Simulation summary

DFT-HSE06 gives the O interstitial (O_i) in diamond-cubic Ge (at the measured lattice, charge 0, C1 but nearly C2 symmetry, local vibrational mode: the highest of 2, an asymmetric Ge-O-Ge stretch) a vibrational wavenumber in the harmonic approximation using a cell with 64 sites and a single k point of 868 cm⁻¹.
rev-vdW-DF2 predicts that the band of the Si-N stretch of NH2 bonded to Si (mixed with the motion of the slab's own bonds; wag of NH2 bonded to Si; 6 modes per cell) on amorphous Si3N4 with 4.3 NH2/nm² and 4.3 NH/nm² (computational cell 1.2 nm² in area) (remark: such values missed their lab check in r2SCAN+rVV10; one small patch, and a learned potential made the glass) has an intensity-weighted mean harmonic frequency of 782 cm⁻¹.
RPBE at r²SCAN's lattice gives C replacing Si (C_Si) in α-quartz SiO2 (charge 0, C2 symmetry, local vibrational mode: the highest of 6, in a phonon gap) (remark: its lab check passed, but had no case like this) a harmonic wavenumber ν̃ of 982 cm⁻¹.
r²SCAN+rVV10 predicts that a loss peak (mostly the O-H stretch of OH bonded to two Al; the lower in wavenumber of 2 such) in the infrared difference spectrum (after less before, reacting groups only, field normal to the surface, 20 cm-1 line width) of the step O-H* + SiH3(NSi2H6) → O-SiH3* + disilazane on hydroxylated α-Al2O3(0001) surface with 15.3 bridging OH groups per nm² (computational cell 1.4 nm² in area) (remark: such values missed their lab check in r2SCAN+rVV10; the product may have lower forms) has a band position (harmonic approximation) of 3806 cm⁻¹.
DFT-PBEsol predicts that the band of the antisymmetric Ge-H stretch of GeH2 bonded to Ge and Si (one mode per cell) at the reacting site after the step Ge2H6(g) → Ge2H5* + H* (at neighbouring atoms of two dimers in one row (bare Si and bare Si)) on bare Si(001)-2×1 (computational cell 2.4 nm² in area) (remark: the product may have lower forms) has a band position (harmonic approximation) of 2087 cm⁻¹.
DFT-PBEsol predicts that the band of the Si-H stretch of SiH bonded to three C (4 modes per cell) at the reacting site before the step Si-H* + SiMe3(NMe2) → Si-SiMe3* + HNMe2 on 4H-SiC(0001), with one H on each top Si atom (1.0 nm² cell) has an intensity-weighted mean harmonic frequency of 2117 cm⁻¹.
HSE06 at r²SCAN's lattice predicts that C on O's site next to Sr on Hf's site in monoclinic HfO2 (P21/c) (charge +2, at a 3-fold site of O, C1 symmetry, local vibrational mode: the highest of 3, mainly a stretch of O-C) (remark: its lab check passed, but had no case like this) has a harmonic wavenumber ν̃ of 1364 cm⁻¹.
HSE06 at r²SCAN's lattice predicts that the vacancy-H pair (V_Zn–H_i) in indium gallium zinc oxide InGaZnO4 (P2/m) (Ga and Zn ordered in rows, charge -1, Cs symmetry, local vibrational mode: the 3rd highest of 3, a bend or wag of H across its bond to O) has a harmonic wavenumber ν̃ of 791 cm⁻¹.
RPBE at r²SCAN's lattice predicts that B on Ga's site next to a vacancy of Ga in wurtzite GaN (P63mc) (charge -3, C1 symmetry, local vibrational mode: the highest of 6 found about its light atoms, mainly a stretch of N-B) (remark: the defect has a further local mode, which wasn't calculated; further local modes may be missing) has a harmonic wavenumber ν̃ of 934 cm⁻¹.
ωB97X-D3(BJ) gives gaseous Cu(NH2)⁻ (doublet, anion of: amidocopper) a harmonic normal-mode frequency no. 1 of 6 counted from the lowest of 481 cm⁻¹, a harmonic normal-mode frequency no. 2 of 6 counted from the lowest of 496 cm⁻¹, a harmonic normal-mode frequency no. 3 of 6 counted from the lowest of 625 cm⁻¹, a harmonic normal-mode frequency no. 4 of 6 counted from the lowest of 1539 cm⁻¹, a harmonic normal-mode frequency no. 5 of 6 counted from the lowest of 3448 cm⁻¹ and a harmonic normal-mode frequency no. 6 of 6 counted from the lowest of 3531 cm⁻¹.
PBEsol at r²SCAN's lattice predicts that the C-C pair (C_i–C_i) in C (Fd-3m) (charge +1, C2h symmetry, local vibrational mode: the 2nd highest of 5 found about its light atoms, shared by the defect's C and C) (remark: the defect has a further local mode, which wasn't calculated) has a harmonic wavenumber ν̃ of 1931 cm⁻¹.
DFT-r2SCAN gives the H interstitial (H_i) in zincblende AlAs (charge +1, Cs but nearly C3v symmetry, local vibrational mode: the 2nd highest of 6) (remark: may lie within the host's longitudinal optical band) a harmonic wavenumber ν̃ of 418 cm⁻¹, a vibrational wavenumber in the harmonic approximation using a cell with 64 sites and a single k point of 422 cm⁻¹ and a wavenumber ν̃ in the harmonic approximation for ²H on the defect's H site of 409 cm⁻¹.
ωB97X-D3(BJ) gives gaseous AsI3⁻ (doublet, anion of: arsenic triiodide) a harmonic normal-mode frequency no. 1 of 6 counted from the lowest of 30 cm⁻¹, a harmonic normal-mode frequency no. 2 of 6 counted from the lowest of 58 cm⁻¹, a harmonic normal-mode frequency no. 3 of 6 counted from the lowest of 62 cm⁻¹, a harmonic normal-mode frequency no. 4 of 6 counted from the lowest of 135 cm⁻¹, a harmonic normal-mode frequency no. 5 of 6 counted from the lowest of 146 cm⁻¹ and a harmonic normal-mode frequency no. 6 of 6 counted from the lowest of 252 cm⁻¹.
rev-vdW-DF2 gives the band of the N-H stretch of weakly hydrogen-bonded NH bonded to three Al (6 modes per cell) on (10-10) face of AlN whose topmost Al atoms each carry one OH and whose topmost N atoms each carry one H (computational cell 0.9 nm² in area) an intensity-weighted mean harmonic frequency of 3220 cm⁻¹.